First-principles data

Formula; System; Method; Remark; IIR per cell (E ⊥ surface) [km/mol]
hydroxylated (101) face of α-cristobalite SiO2 with 4.9 OH nm⁻² present as single silanols; "band of the Si-O stretch of OH bonded to Si (mixed with the bend of OH bonded to Si; motion of the slab's own bonds; 9 modes per cell) at the reacting site before the step O-H* + Hf(OMe)4 → O-Hf(OMe)3* + MeOH, 1.6 nm² cell"; r2SCAN+rVV10; not checked against measurements; 730